Formula & Symmetry & Case & experiment & Functional & Remark & Result \\
\hline
Zr3NbC4 & R-3m & +1% biaxial strain in the (0001) plane & - & DFT-PBEsol & - & strain perpendicular to the (0001) plane -0.601 % \\
1T-HfSe2 & P-3m1 & - & band gap = 1.1 eV & GW (G0W0@PBE) & - & calculated energy gap 0.96 eV \\
trigonal Co2NiSi6 & P-3m1 & P = 16 GPa & - & DFT-r2SCAN & - & DOS within ~0.2 eV of EF 0.195 states/eV per atom \\
InN & - & under biaxial strain of +1% in the (0001) plane & unstrained InN (P63mc): band gap = 0.7 eV (approximate) & HSEsol & doubtful: the step to a band edge, which was taken from another method's bands, may not hold here & calculated energy gap 0.61 eV \\
MnCoNi2 & Pmmm & - & - & DFT-PBEsol & - & DOS within ~0.2 eV of EF 1.056 states/eV per atom; mean carrier speed at the Fermi energy 2.428 10⁵ m/s; spin polarisation near the Fermi level -11.06 %; maximum local spin moment 2.935 Bohr magnetons \\
hexagonal MoRu3 & P6_3/mmc & - & - & DFT-PBE & - & DOS within ~0.2 eV of EF 0.966 states/eV per atom \\
tetragonal Sn2Si3Ge5 & I-4m2 & under biaxial strain of -1.2% in the (001) plane & - & MACE-MPA-0 (machine-learned potential) & - & atomic volume 24.1 Å^3/atom \\
rhombohedral In5PAs2Sb2 & R3m & under biaxial strain of +2% in the (0001) plane & - & DFT-PBE & - & energy difference ΔE with respect to the unstrained lattice 6.867 meV per atom; half-trace of the in-plane stress tensor (compression negative) 1.695 GPa \\